monoclinic Hf2Ti2AuZn (space group Cm); optB88-vdW (remark: doubtful: it includes the strain energy of another functional's geometry); enthalpy of mixing ΔH_mix from the C2/m end members Hf4AuZn and Ti4AuZn: 12.87 meV per atom